Calculated properties

We ran optB88-vdW//rev-vdW-DF2 on AlH3(N(CH3)3) adsorbed on Al-terminated RuAl(100) precovered with 2.5 acac per nm² (1.61 nm² cell, acac: acetylacetonate) (remark: the same calculation in rev-vdW-DF2 missed its lab check on clean surfaces) and found that its adsorption energy (negative if bound) is -1.87 eV.

We ran rev-vdW-DF2//r2SCAN+rVV10 on the removal of one surface atom as SiF4(g) on rearranged configuration of F-bearing a-SiO2 after F-for-O substitution (1.4 O nm⁻², 2 F per O) (1.45 nm² supercell) (remark: not checked against measurements; an upper bound; one patch of a glass that a learned potential made) and found that its removal energy (at the easiest site found, with any ligands taken from the surface) is 6.37 eV.

When OH⁻-induced Si–Si cleavage of SiH2(OH)-SiH2OH in water (cluster model for Si) (associative pathway, 3 additional explicit waters, etchant concentration 1 mol/L) is calculated with r2SCAN-D4/SMD//B3LYP-D4 (remark: this method missed its lab check), the Gibbs energy of the reactant complex relative to the separated reactants (25 °C) is -26.9 kJ/mol, the Gibbs energy of the first transition state relative to the separated reactants (Si-O forms and H transfer, 25 °C) is 12.2 kJ/mol, the Gibbs energy of the first intermediate relative to the separated reactants (adduct, 25 °C) is 8.9 kJ/mol, the Gibbs energy of the second transition state relative to the separated reactants (Si-Si breaks, 25 °C) is 32.9 kJ/mol, the Gibbs energy of the second intermediate relative to the separated reactants (with the bond broken and a new group on the center, 25 °C) is -1.4 kJ/mol and the Gibbs energy of the third transition state relative to the separated reactants (H transfer, 25 °C) is -5.4 kJ/mol.

We ran PW6B95-D3(BJ)//ωB97X-D3(BJ) on the gas-phase reaction HfCpCl3 + SiH(NH2)3 → HfHCpCl2 + SiCl(NH2)3 (second reactant: a molecular model of a hydride on nitride; surface modeled: silicon nitride) (remark: not checked against measurements) and found that its reaction enthalpy at 298 K is 76.7 kJ/mol.

When a free pair of neutral oxygen and osmium atoms (lowest-energy state found, with respect to the isolated atoms) is calculated with scalar-relativistic LDA (remark: not checked against measurements; lacks spin-orbit coupling, which matters here), the interaction energy (1.4 Å apart) is -5.603 eV and the interaction energy (1.5 Å apart) is -7.236 eV.

When the aqueous oxidation of the Si-Si bond of SiH(GeH3)2-SiH3 (a cluster model of SiGe) by peracetic acid (3 additional explicit water molecules, 1 M etchant, single-step oxidation) is calculated with r2SCAN-D4/SMD//B3LYP-D4 (remark: this method missed its lab check; the change with temperature is unreliable), the log10 of the Eyring rate per bond in s⁻¹ (80 °C, 1 mol/L of etchant) is 0.3.

When *CH3NHC → *CH2NHC + *H over Ir(111) is calculated with harmonic transition-state theory on rev-vdW-DF2 (remark: this method missed its lab check on barriers), the log10 of the forward rate constant in s⁻¹ (200 °C) is 2.4, the log10 of the forward rate constant in s⁻¹ (300 °C) is 4.0, the log10 of the forward rate constant in s⁻¹ (400 °C) is 5.1 and the log10 of the backward rate constant in s⁻¹ (300 °C, per site at unit coverages) is 8.2.

We ran PBEsol ΔSCF on r2SCAN+rVV10 geometries on an O atom (bonded to C, and to Ru of the surface) of intact adsorbed benzaldehyde on Ru(0001)-p(2×2)-O (θ = 1/4, hcp sites) (coverage 0.99 × 10¹⁴ cm⁻²) (remark: its lab check passed, but had no case like this; a bond of the surface opens) and found that its core-level O 1s binding energy (from the Fermi level, calibrated to one measured line) is 530.52 eV.

We ran r2SCAN+rVV10 on one H2 molecule on free-standing monolayer 1H-WSe2 with two Se vacancies, one in each face and as close as they can be (remark: r2SCAN+rVV10 missed its lab check on the few such cases measured; the gas bonds to the opening on its way, and may stay there; the molecule splits and forms again on the way; the molecule can also react with the sheet) and found that its energy relative to the free gas (at the transition state for passing through) is 1.06 eV and its barrier to pass through the sheet from its physisorption well is 1.14 eV.

When monoclinic (P21/c) HfO2 with Te on 3.12% of the cation sites (stress-free, one quasi-random Hf31TeO64 cell) is calculated with r2SCAN+rVV10 (remark: not checked against measurements), the energy relative to the polar Pca21 phase is -45.0 meV per formula unit.

We ran ωB97M-V//ωB97X-D3(BJ) on S⁺ fragment ion production via e⁻ + WS3 → WS2 + S⁺ + 2e⁻ in the gas phase (remark: not checked against measurements; a ground state's spin is unsure) and found that its thermochemical threshold energy at 0 K is 14.99 eV.

We ran one-shot HSE06 on r2SCAN+rVV10 orbitals and geometries on a free-standing (11-20) film of 4 cation layers cut from hexagonal (P-3m1) La2O3 (indices based on a 3.9 × 3.9 × 6.1 Å unit cell, bare surfaces) (remark: not checked against measurements; the k-mesh can miss a band edge) and found that its electron affinity (from the bulk band edge, mean of both faces) is -0.40 eV.

We ran rev-vdW-DF2 on substitutional I on the N site (I_N) in freestanding monolayer h-BN (remark: a further charge may be stable) and found that its most stable charge with Fermi level in mid gap is 0.00 e.

We ran LAK on r2SCAN geometries on an In atom (bonded to 5 O at 2.00 to 2.27 Å) in reduced-density amorphous InGaZnO4 (ρ = 4.75 g cm⁻³) (quenched, defect-free, sample ID 5) (remark: such values missed their lab check, which had only other elements; a learned potential made the glass) and found that its quadrupole coupling C_Q of ¹¹⁵In is -314 MHz.

When the aqueous-phase redox equilibrium [Fe(C6H4O2)(H2O)4]⁺ + e⁻ ⇌ [Fe(C6H4O2)(H2O)4]⁰ (ligand, in any protonation state: catecholate) is calculated with LC-ωPBE-D3(BJ)/SMD//B3LYP-D4 with no outer waters and a literature proton hydration energy (remark: the same calculation in ωB97M-V/SMD missed its lab check; the method's mean absolute error on like measurements is 0.44 V; a ligand is largely a radical, so the oxidation state is only formal), the standard reduction potential vs SHE is 0.11 V.

We ran ωB97M-V//ωB97X-D3(BJ) on gaseous O2CH (name: the neutral radical of the formato ligand) and found that its O 2p share of the extra electron's orbital in the relaxed anion is 84 %, its H 1s share of the extra electron's orbital in the relaxed anion is 13 % and its root-mean-square radius of the extra electron's orbital in the relaxed anion is 1.3 Å.

We ran RPBE on the WC-type WC (42-61) twin boundary (remark: not checked against measurements; a lower structure may exist) and found that its grain boundary energy is 3.764 J/m².

When the C self-interstitial paired with the H interstitial (C_i–H_i) in diamond (carbon) (charge -1, Cs symmetry, atom: the defect's C, with 1 H and 3 C as neighbours) is calculated with r²SCAN, the on-site force constant (stiffest axis, with all other atoms held) is 89.8 eV/Å², the on-site force constant (middle axis, with all other atoms held) is 70.8 eV/Å² and the on-site force constant (softest axis, with all other atoms held) is 63.5 eV/Å².

We ran r2SCAN+rVV10 on Y-doped, O-deficient tetragonal ZrO2 (P42/nmc) with Y on 12.5% of cation sites and compensating vacancies on 3.12% of O sites (Zr28Y4O62 SQS supercell, one configuration, matched to the polar phase's (111) plane at +2% biaxial strain, own lowest-energy orientation) (remark: the tetragonal cell is distorted, and is tetragonal only on average) and found that its density is 5.822 g/cm³ and its effective polar phonon frequency is 209 cm-1.

When substitutional O on the N site at the 180° domain wall lying in the (21-30) plane of wurtzite AlN (IDB* structure, kink-kink separation 2.5 cells, kink-mediated wall motion using the existing kinks, defect charge state q = +1, areal density 1/(82 Å²) on the wall) is calculated with PBEsol on r2SCAN+rVV10 geometries (remark: not checked against measurements; uncorrected for its images' field, which can attract the wall), the binding energy to the wall (positive if they attract) is 0.136 eV and the size of its energy difference between the two domains is 0.000 eV.

We ran r2SCAN+rVV10 on rutile-phase TiO2 containing 2 Al in place of Ti and 1 vacant O site per 8 formula units (lowest arrangement found, (101) film strained 50% of the way to the lattice of IrO2, space group P1) (remark: not checked against measurements) and found that its theoretical band gap is 2.57 eV.

When one Al atom on free-standing monolayer 1T-HfS2 with one S vacancy in the upper face (where it lands from above) is calculated with r2SCAN+rVV10 (remark: this method missed its lab check), the height above the sheet's mid-plane is 2.19 Å.

When the O interstitial (O_i) in 4H-silicon carbide (4H polytype, charge -1, spin 1/2, about Cs symmetry, nucleus: Si with 1 O at 1.63 Å and 3 C at 1.86 to 1.88 Å, with the most spin) is calculated with DD-PBE0 on HSE06 geometries (remark: this charge is never the stable one; probably depends on the cell's size), the net spin on the atom (in its Voronoi cell) is 0.181 electrons.

We ran rev-vdW-DF2 on B20 PdAl and found that its volume is 14.6 Å³/atom.

When the gas-phase dissociative electron attachment e⁻ + ZnCl(dmae) → ZnCl⁻ + dmae (dmae: 2-dimethylaminoethoxo) is calculated with r2SCAN-D4//ωB97X-D3(BJ) (remark: not checked against measurements), the thermochemical threshold energy at 0 K is 1.84 eV.

When an Al atom (bonded to 3 O at 1.76 to 2.05 Å and 2 W at 2.62 to 3.13 Å; 2.3 Å into the amorphous Al2O3 from the electrode's outer plane) in a stack of amorphous Al2O3 between W(110) electrodes is calculated with r2SCAN ΔSCF (remark: atoms' shifts narrowly missed their lab check; one small model of the interface; the stack has a lower, rebuilt form; the oxide's binding energies are probably too high), the core-level Al 2p binding energy (from the Fermi level, calibrated to one measured line) is 73.89 eV.

We ran r2SCAN+rVV10 on the reaction Al-O + H2O → Al-OH + H-O of one molecule with one Al-O bond in Al2SiO5 glass (attack on the Al of an AlO5 unit at one 1.92 Å bond chosen for a low saddle point, leaving O shared by 3 Al at 124° and 127° to that bond) (remark: this method missed its lab check on reaction energies; a learned potential made the glass; other bonds change too; the search is unsure in glasses with a metal) and found that its reaction energy (from the free gas and the empty glass, negative if favourable) is -1.44 eV.

We ran GGA-PBEsol on wz-AlN:B,La with 4.17% B and 4.17% La as percentages of all cation sites (no applied stress, one SQS realization with cell contents Al44B2La2N48) (remark: not checked against measurements) and found that its lattice constant a is 3.125 Å and its lattice constant c is 5.007 Å.

When heavily C-doped Si3Ge (P-4m2) with 3.12% substitution on the Ge sublattice (3.8×10²⁰ cm⁻³) (ordered alloy, periodically repeated neutral dopants, lattice constants fixed at the undoped r2SCAN values, no SOC) is calculated with LAK on r2SCAN geometries (remark: not checked against measurements), the theoretical band gap of the undoped host is 0.928 eV and the theoretical gap between the doped cell's filled and empty bands (at the sampled k-points) is 0.907 eV.

When the reactant complex of the gas-phase abstraction SnCl4 + SiH3 → SnCl3 + SiH3Cl (doublet) is calculated with PBE0-D3(BJ)//ωB97X-D3(BJ) (remark: not checked against measurements), the enthalpy at 298 K relative to the separated reactants is -18.4 kJ/mol.

When AlN (P63mc) (wurtzite structure, in tension along [0001], other stresses relaxed) is calculated with r²SCAN, the distance between the Al-N neighbours that the load stretches most (at 12.5% tensile strain) is 2.095 Å, the distance between the Al-N neighbours that the load stretches most (at 15% tensile strain) is 2.173 Å, the distance between the Al-N neighbours that the load stretches most (at 15.8% tensile strain) is 2.200 Å, the distance between the Al-N neighbours that the load stretches most (at 17.5% tensile strain) is 2.268 Å and the distance between the Al-N neighbours that the load stretches most (at 20% tensile strain) is 2.396 Å.

When a vacancy of Ga next to a vacancy of N in wurtzite GaN (P63mc) (charge +2, spin 1, about Cs symmetry, nucleus: Ga with 4 N at 1.87 to 1.97 Å, 4.67 Å from the atom with the most spin) is calculated with r2SCAN on HSE06 geometries (remark: the isotropic part lacks core polarization; in a test radical the isotropic part was over 25% off the all-electron value), the isotropic ⁶⁹Ga hyperfine coupling a is -18.2 MHz and the axial ⁶⁹Ga hyperfine coupling b (A∥ = a + 2b) is 1.14 MHz.